Relaxed structures from a DFT study of a free-standing (001) film of 6 cation layers cut from antipolar orthorhombic (Pbca) HfO2; indexed on a 10.0 × 5.2 × 5.0 Å cell, bare, doped with 1 Si for Hf per 52 Å² cell

They can include metastable forms, forms that only their symmetry keeps from distorting, and reference structures, such as a clean host or a free molecule. Many lattices were held, and may come from another functional. Learned potentials proposed many of the starting structures, and made any amorphous part.

A film (23 Hf, 48 O and 1 Si atoms), relaxed in r2SCAN+rVV10:
72
Lattice="5.2154 0 0 0 9.9764 0 0 0 29.6" pbc="T T F"
O 1.573 2.041 7.005
O 4.181 2.95 7.005
Hf 5.138 1.525 7.962
Hf 2.53 3.466 7.962
O 3.843 0.026 8.757
O 1.235 4.966 8.756
O 3.736 5.126 8.849
O 1.128 9.841 8.849
O 1.039 2.44 9.463
O 3.647 2.551 9.464
Hf 2.461 0.896 10.016
Hf 5.069 4.096 10.015
Hf 2.447 6.081 10.101
Hf 5.055 8.886 10.1
O 0.623 7.064 10.619
O 3.231 7.904 10.616
O 4.024 0.234 11.346
O 1.416 4.757 11.345
O 3.884 5.244 11.382
O 1.276 9.723 11.382
O 2.032 2.048 12.023
O 4.64 2.942 12.025
Hf 0.243 1.212 12.648
Hf 2.85 3.778 12.648
Hf 0.23 6.149 12.589
Hf 2.837 8.818 12.588
O 2.015 7.066 13.182
O 4.621 7.901 13.183
O 3.907 0.234 13.858
O 1.301 4.756 13.855
O 4.027 5.227 13.882
O 1.42 9.74 13.883
O 0.701 2.085 14.56
O 3.307 2.902 14.558
Hf 2.482 6.131 15.099
Hf 5.087 8.836 15.098
Hf 2.485 1.127 15.158
Hf 5.095 3.861 15.153
O 0.674 7.049 15.664
O 3.286 7.915 15.68
O 4.026 0.248 16.375
O 1.423 4.738 16.371
O 3.914 5.218 16.389
O 1.302 9.747 16.393
O 2.024 2.073 17.106
O 4.633 2.915 17.085
Hf 0.244 6.205 17.596
Hf 2.856 8.764 17.622
Hf 0.229 1.148 17.652
Hf 2.851 3.839 17.656
O 2.082 6.969 18.073
O 4.697 7.995 18.099
O 3.918 0.282 18.884
O 1.3 4.727 18.885
O 4.021 5.226 18.888
O 1.399 9.768 18.889
O 0.666 2.083 19.74
O 3.294 2.922 19.674
Hf 2.482 1.105 20.111
Hf 5.097 3.936 20.159
Hf 2.487 5.985 20.155
Hf 5.096 8.979 20.191
O 3.167 7.948 20.299
O 0.601 7.06 20.352
O 3.748 0.144 21.435
O 3.937 5.239 21.434
O 1.442 9.625 21.432
O 1.251 4.8 21.456
Si 2.818 8.63 21.836
Hf 0.215 6.472 22.219
O 4.305 8.062 22.493
O 1.94 7.412 22.595

A film (23 Hf, 48 O and 1 Si atoms), relaxed in r2SCAN+rVV10:
72
Lattice="5.2154 0 0 0 9.9764 0 0 0 30.5" pbc="T T F"
O 1.576 1.979 7.003
O 4.186 2.889 7.008
Hf 5.144 1.466 7.965
Hf 2.533 3.407 7.96
O 1.239 4.911 8.742
O 3.737 5.075 8.836
O 3.847 9.95 8.777
O 1.131 9.787 8.865
O 1.044 2.386 9.46
O 3.647 2.497 9.467
Hf 2.461 0.842 10.03
Hf 5.075 4.044 9.999
Hf 2.454 6.033 10.09
Hf 5.053 8.832 10.116
O 0.619 7.004 10.596
O 3.235 7.852 10.625
O 1.423 4.7 11.327
O 4.02 0.175 11.378
O 3.89 5.185 11.365
O 1.279 9.661 11.401
O 2.036 1.986 12.016
O 4.645 2.878 12.015
Hf 2.86 3.717 12.623
Hf 0.228 6.113 12.561
Hf 2.847 8.78 12.623
Hf 0.25 1.153 12.657
O 2.032 6.997 13.114
O 4.633 7.86 13.196
O 1.308 4.708 13.833
O 4.045 5.166 13.849
O 3.924 0.201 13.923
O 1.42 9.69 13.913
O 0.717 2.056 14.53
O 3.32 2.867 14.552
Hf 2.501 6.082 15.009
Hf 5.111 3.809 15.143
Hf 2.474 1.112 15.184
Hf 5.067 8.812 15.16
O 0.704 7.016 15.6
O 3.208 7.919 15.578
O 1.444 4.754 16.347
O 3.919 5.201 16.346
O 1.261 9.744 16.411
O 3.982 0.273 16.527
O 1.978 2.124 17.033
O 4.646 2.879 17.088
Hf 0.266 6.196 17.512
Hf 2.839 8.708 17.546
Hf 2.876 3.822 17.618
Hf 0.283 1.118 17.768
O 4.652 7.958 17.808
O 2.002 7.057 18.305
O 1.798 0.001 18.805
O 4.072 5.287 18.831
O 1.33 4.738 18.861
O 4.292 0.268 19.393
O 3.319 2.963 19.625
O 0.738 2.237 19.682
Hf 5.081 4.022 20.128
Hf 2.415 1.222 20.198
Hf 2.477 5.917 20.156
Si 4.793 9.703 20.874
O 4.38 8.125 20.997
O 1.709 7.49 21.067
O 1.034 0.143 21.43
O 1.127 5.013 21.421
O 3.897 5.244 21.38
O 3.576 0.407 21.799
Hf 0.011 6.728 22.265
Hf 2.522 8.55 22.524
O 3.636 7.212 23.336
O 0.971 7.963 23.497

A film (23 Hf, 48 O and 1 Si atoms), relaxed in r2SCAN+rVV10:
72
Lattice="5.2154 0 0 0 9.9764 0 0 0 30.3" pbc="T T F"
O 1.513 2.05 7.002
O 4.122 2.962 7.01
Hf 5.079 1.536 7.963
Hf 2.467 3.478 7.96
O 1.171 4.981 8.741
O 3.78 0.045 8.765
O 3.671 5.147 8.832
O 1.066 9.857 8.858
O 0.974 2.457 9.461
O 3.579 2.572 9.472
Hf 2.397 0.913 10.025
Hf 5.006 4.118 9.998
Hf 2.386 6.101 10.088
Hf 4.989 8.902 10.107
O 0.556 7.075 10.603
O 3.166 7.92 10.615
O 1.352 4.771 11.326
O 3.959 0.249 11.356
O 3.82 5.253 11.363
O 1.213 9.733 11.392
O 1.964 2.058 12.019
O 4.577 2.955 12.052
Hf 2.777 3.796 12.632
Hf 0.164 6.171 12.574
Hf 2.773 8.833 12.599
Hf 0.179 1.22 12.656
O 1.957 7.072 13.155
O 4.567 7.929 13.168
O 1.235 4.773 13.83
O 3.842 0.257 13.874
O 3.951 5.241 13.85
O 1.354 9.748 13.902
O 0.64 2.088 14.568
O 3.219 2.917 14.568
Hf 5.025 3.873 15.105
Hf 2.419 6.156 15.086
Hf 5.009 8.839 15.108
Hf 2.418 1.137 15.166
O 0.592 7.039 15.606
O 3.186 7.972 15.603
O 1.357 4.717 16.331
O 3.875 5.227 16.343
O 3.923 0.261 16.405
O 1.213 9.766 16.424
O 4.578 2.898 17.027
O 1.976 2.012 17.216
Hf 2.811 3.851 17.607
Hf 0.231 6.158 17.573
Hf 2.725 8.778 17.584
Hf 0.113 1.16 17.687
O 2.12 6.919 17.852
O 4.686 8.067 17.891
O 1.292 4.713 18.826
O 3.98 5.219 18.807
O 3.906 0.141 18.983
O 1.226 9.587 18.995
Si 4.994 8.605 19.544
O 0.575 2.108 19.646
O 3.272 2.945 19.577
O 0.521 7.042 19.823
Hf 2.366 1.229 19.97
O 3.353 7.969 20.046
Hf 5.065 4.003 20.114
Hf 2.456 6.07 20.099
O 5.145 8.969 21.193
O 3.933 5.322 21.314
O 1.18 4.903 21.355
O 2.649 0.673 21.782
Hf 0.154 6.705 21.924
O 2.044 7.214 22.02
Hf 3.278 8.77 22.044
O 4.377 7.715 23.298

A film (23 Hf, 48 O and 1 Si atoms), relaxed in r2SCAN+rVV10:
72
Lattice="5.2154 0 0 0 9.9764 0 0 0 30.4" pbc="T T F"
O 1.622 1.926 6.98
O 4.231 2.842 6.985
Hf 5.188 1.417 7.941
Hf 2.575 3.36 7.934
O 1.281 4.866 8.709
O 3.778 5.032 8.805
O 1.174 9.741 8.847
O 3.89 9.906 8.757
O 1.083 2.341 9.435
O 3.685 2.455 9.445
Hf 2.502 0.798 10.01
Hf 5.117 4.002 9.968
Hf 2.496 5.991 10.059
Hf 5.093 8.79 10.097
O 0.658 6.96 10.566
O 3.276 7.808 10.605
O 1.464 4.658 11.293
O 3.931 5.141 11.333
O 4.06 0.133 11.36
O 1.319 9.617 11.384
O 2.077 1.941 11.987
O 4.687 2.835 11.994
Hf 0.264 6.074 12.528
Hf 0.292 1.111 12.636
Hf 2.898 3.675 12.593
Hf 2.889 8.742 12.606
O 2.067 6.961 13.084
O 4.67 7.818 13.178
O 1.344 4.671 13.789
O 4.08 5.125 13.815
O 3.968 0.162 13.909
O 1.462 9.647 13.905
O 0.764 2.014 14.503
O 3.356 2.823 14.522
Hf 2.539 6.053 14.97
Hf 5.152 3.766 15.101
Hf 2.519 1.068 15.168
Hf 5.105 8.781 15.152
O 0.741 6.985 15.574
O 3.244 7.886 15.562
O 1.488 4.719 16.286
O 3.957 5.163 16.309
O 1.299 9.708 16.419
O 4.026 0.236 16.528
O 2.03 2.082 17.001
O 4.699 2.843 17.04
Hf 0.292 6.143 17.467
Hf 2.876 8.678 17.542
Hf 2.912 3.783 17.566
Hf 0.343 1.107 17.767
O 4.661 7.892 17.801
O 1.986 7.043 18.286
O 1.353 4.674 18.766
O 4.087 5.255 18.809
O 1.887 9.96 18.838
O 4.445 0.242 19.403
O 3.406 2.915 19.532
O 0.833 2.254 19.669
Hf 5.116 4.014 20.09
Hf 2.498 5.922 20.066
Hf 2.547 1.22 20.189
O 3.021 7.607 20.937
Si 5.004 9.77 20.898
O 0.304 8.227 21.007
O 0.974 5.356 21.208
O 3.767 5.043 21.407
O 1.133 0.459 21.596
O 3.663 0.265 21.723
Hf 4.751 6.776 22.227
Hf 2.177 8.59 22.435
O 1.111 7.227 23.298
O 3.716 7.939 23.42

A film (23 Hf, 48 O and 1 Si atoms), relaxed in r2SCAN+rVV10:
72
Lattice="5.2154 0 0 0 9.9764 0 0 0 30.3" pbc="T T F"
O 1.717 1.903 7.021
O 4.319 2.838 7.003
Hf 0.045 1.382 7.95
Hf 2.675 3.331 7.965
O 1.362 4.833 8.747
O 1.189 9.677 8.726
O 3.935 9.835 8.653
O 3.865 4.994 8.86
O 1.161 2.3 9.472
O 3.776 2.41 9.478
Hf 2.56 0.683 9.88
Hf 0.004 3.966 9.972
Hf 2.566 5.904 10.138
Hf 5.137 8.777 10.092
O 0.739 6.919 10.64
O 3.396 7.647 10.643
O 4.014 0.056 11.247
O 1.429 9.555 11.208
O 1.504 4.613 11.387
O 4.02 4.965 11.414
O 1.938 2.032 12.351
O 4.63 2.547 12.387
Hf 2.834 8.847 12.491
Hf 0.26 6.156 12.571
Hf 2.925 3.734 12.78
Si 0.546 1.627 13.1
O 4.595 7.85 13.206
O 1.962 7.15 13.271
O 0.998 0.095 13.677
O 1.29 4.781 13.884
O 4.004 5.265 13.91
O 3.565 0.074 13.963
O 0.656 2.217 14.677
O 3.278 2.988 14.737
Hf 5.001 8.894 15.03
Hf 2.44 6.204 15.131
Hf 2.462 1.186 15.229
Hf 5.053 4.016 15.269
O 0.662 7.146 15.752
O 3.297 7.919 15.799
O 1.28 9.792 16.333
O 4.02 0.317 16.392
O 1.397 4.84 16.432
O 3.869 5.312 16.459
O 1.993 2.129 17.157
O 4.606 3.003 17.158
Hf 2.822 8.835 17.639
Hf 0.198 1.226 17.695
Hf 2.806 3.898 17.731
Hf 0.211 6.307 17.67
O 1.994 7.128 18.298
O 4.598 8.015 18.314
O 3.844 0.34 18.896
O 1.242 4.819 18.923
O 1.371 9.824 18.913
O 3.988 5.302 18.961
O 0.58 2.149 19.682
O 3.188 3.002 19.696
Hf 2.406 1.172 20.176
Hf 5.023 3.975 20.204
Hf 2.425 5.96 20.296
Hf 5.026 9.16 20.272
O 0.998 7.507 20.838
O 3.608 7.616 20.845
O 3.696 0.219 21.432
O 1.201 0.055 21.517
O 1.091 4.93 21.458
O 3.809 5.093 21.551
Hf 5.099 6.598 22.342
Hf 2.493 8.539 22.335
O 1.536 7.117 23.296
O 4.143 8.027 23.297

A film (23 Hf, 48 O and 1 Si atoms), relaxed in r2SCAN+rVV10:
72
Lattice="5.2154 0 0 0 9.9764 0 0 0 30.2" pbc="T T F"
O 1.582 2.151 6.984
O 4.187 3.064 6.977
Hf 5.141 1.634 7.934
Hf 2.539 3.575 7.941
O 3.849 0.124 8.716
O 1.246 5.068 8.75
O 1.129 9.939 8.814
O 3.747 5.227 8.855
O 1.043 2.541 9.44
O 3.656 2.647 9.43
Hf 2.47 0.992 9.971
Hf 5.078 4.193 10.011
Hf 2.451 6.176 10.099
Hf 5.06 8.98 10.068
O 0.629 7.161 10.611
O 3.225 8.01 10.574
O 4.032 0.334 11.305
O 1.421 4.853 11.339
O 1.283 9.828 11.342
O 3.89 5.35 11.403
O 2.045 2.156 11.979
O 4.65 3.045 11.972
Hf 2.828 8.905 12.54
Hf 0.259 1.326 12.592
Hf 2.867 3.861 12.646
Hf 0.247 6.238 12.591
O 4.632 8.02 13.091
O 2.036 7.145 13.164
O 3.905 0.353 13.808
O 1.312 4.849 13.834
O 1.428 9.853 13.839
O 4.047 5.304 13.946
O 0.734 2.186 14.508
O 3.366 2.969 14.522
Hf 5.054 9.001 14.972
Hf 2.535 6.169 15.092
Hf 2.485 1.244 15.161
Hf 5.169 3.927 15.21
O 0.592 7.126 15.489
O 3.262 7.998 15.535
O 1.68 4.668 16.253
O 1.244 9.768 16.345
O 3.973 0.255 16.352
O 4.267 5.472 16.555
O 4.613 2.914 17.025
O 1.999 2.053 17.101
Si 0.172 6.657 17.063
Hf 2.772 8.722 17.463
Hf 0.205 1.162 17.684
O 1.712 6.915 17.658
Hf 2.847 3.863 17.751
O 4.517 7.711 17.949
O 3.883 0.018 18.827
O 1.379 9.56 18.846
O 1.349 4.519 18.996
O 3.923 5.046 19.061
O 0.637 1.897 19.619
O 3.302 2.658 19.641
Hf 2.463 0.898 20.104
Hf 5.058 3.75 20.161
Hf 5.084 8.894 20.22
Hf 2.447 5.598 20.406
O 1.014 7.212 20.726
O 3.631 7.353 20.752
O 3.753 9.933 21.369
O 1.088 4.608 21.536
O 1.242 9.751 21.456
O 3.843 4.802 21.629
Hf 5.142 6.334 22.288
Hf 2.564 8.287 22.256
O 1.63 6.824 23.175
O 4.218 7.8 23.223

A film (23 Hf, 48 O and 1 Si atoms), relaxed in r2SCAN+rVV10:
72
Lattice="5.2154 0 0 0 9.9764 0 0 0 30.2" pbc="T T F"
O 1.701 1.861 7.027
O 4.293 2.829 6.984
Hf 0.004 1.364 7.922
Hf 2.642 3.32 7.95
O 3.907 9.803 8.594
O 1.324 4.799 8.736
O 1.15 9.625 8.68
O 3.826 4.977 8.836
O 1.104 2.257 9.47
O 3.72 2.385 9.455
Hf 2.517 0.638 9.806
Hf 5.173 3.94 9.965
Hf 2.535 5.897 10.12
Hf 5.112 8.753 10.06
O 0.693 6.899 10.586
O 3.356 7.657 10.637
O 3.983 0.068 11.175
O 1.407 9.537 11.191
O 1.452 4.596 11.357
O 3.967 4.964 11.378
O 4.561 2.595 12.404
O 1.761 1.992 12.549
Hf 0.225 6.16 12.525
Hf 2.856 8.905 12.487
Hf 2.841 3.681 12.748
Si 0.275 1.466 13.215
O 1.97 7.135 13.164
O 4.601 7.902 13.177
O 4.038 0.422 13.742
O 1.256 4.794 13.848
O 3.979 5.258 13.85
O 1.313 9.929 13.768
O 3.216 3.044 14.746
O 0.56 2.102 14.771
Hf 2.46 6.205 15.04
Hf 5.095 8.88 15.026
Hf 2.513 1.201 15.125
Hf 5.053 4.001 15.209
O 3.278 7.995 15.626
O 0.685 7.143 15.693
O 4.026 0.306 16.297
O 1.311 9.805 16.321
O 1.408 4.844 16.364
O 3.89 5.341 16.39
O 2.033 2.126 17.075
O 4.631 3.033 17.125
Hf 0.228 1.241 17.603
Hf 0.24 6.29 17.611
Hf 2.834 8.848 17.562
Hf 2.82 3.905 17.654
O 2.028 7.128 18.209
O 4.625 8.021 18.194
O 3.87 0.345 18.81
O 1.396 9.828 18.848
O 1.27 4.82 18.86
O 4.014 5.306 18.896
O 0.606 2.151 19.6
O 3.207 3.01 19.632
Hf 2.432 1.178 20.099
Hf 5.044 3.972 20.132
Hf 2.452 5.96 20.229
Hf 5.055 9.169 20.189
O 1.02 7.509 20.749
O 3.635 7.623 20.759
O 1.225 0.06 21.443
O 3.724 0.225 21.35
O 1.112 4.931 21.388
O 3.832 5.098 21.484
Hf 5.125 6.605 22.261
Hf 2.522 8.547 22.252
O 1.566 7.122 23.208
O 4.17 8.035 23.216
